First-principles data

[r²SCAN+rVV10] Cu2SiSe3 (#9): magnetic moment = 0.00 μB/atom
[DFT-PBE] AlBeB (#189): magnetic moment = 0.00 μB/atom
[DFT-r2SCAN] SbSF (Cmc21): magnetic moment = 0.00 μB/atom
[DFT-r2SCAN] GaTcTi2 (#225): magnetic moment = 0.00 μB/atom
[HSE06+D3] BaICl (#194): magnetic moment = 0.00 μB/atom
[DFT-r2SCAN] RuNaSb (#129): magnetic moment = 0.00 μB/atom
[DFT-r2SCAN] AuBaF5 (#67): magnetic moment = 0.00 μB/atom
[HSE06+D3] La2RbI5 (#140): magnetic moment = 0.00 μB/atom